1. rhombohedral In2Al3NSb4 [R3m, #160]: DFT (PBEsol) DOS near E_F (about ±0.2 eV) 0.185 states/eV per atom
2. Sr6SbP5 [P31m], on the lattice of Ca6SbP5: BLYP (remark: doubtful: the gap is so narrow that the bands may be inverted) m_e* 0.29 m_0
3. rhombohedral Ta4Se3S5 [R3m, #160]: DFT (LDA) theoretical VBM–CBM gap 0.00 eV
4. rhombohedral Pt3NiS8 [R-3m, #166]: HSE06+D3 average volume per atom 19.2 Å^3/atom
5. delafossite CuInO2 [R-3m], +1.5% shear strain between [1-100] and [11-20]: HLE16 m_e* 0.41 m_0
6. rhombohedral TaSiC2 [R3m, #160]: DFT (LDA) DOS near E_F (about ±0.2 eV) 0.426 states/eV per atom, average v_F 3.704 10⁵ m/s
7. orthorhombic PtCo5Al6 [Cmmm, #65]: PET-OMat-S (machine-learned potential) incompressibility 170 GPa
8. Fe2AlB2 MAB phase, +3.6% [100] uniaxial strain: CHGNet 0.3.0 (machine-learned potential) E_strained − E_unstrained 5.027 meV/atom, σ (uniaxial, tension positive) 4.824 GPa